Simulation summary

| Crystal | Space group | Theory | ΔE_f [eV atom⁻¹] | experiment |
|---|---|---|---|---|
| O6Th2U | No. 71 | r2SCAN | -4.0 | - |
| Al3LaPt | No. 107 | PBE | -0.8 | - |
| AlDyPt2Si | No. 129 | PBE | -1.1 | - |
| Li2RuH8 | I-42m | r²SCAN+rVV10 | -0.2 | - |
| SrAg6O8 | Pm-3 | r2SCAN | -0.5 | - |
| BiCaLi | No. 62 | HSE06 | -0.9 | - |
| GeO | No. 160 | r²SCAN+rVV10 | -0.9 | GeO (phase not stated): formation enthalpy = -261.9 kJ/mol (298.15 K, brown form) |
| AlCaIr3Y | No. 187 | r2SCAN | -0.8 | - |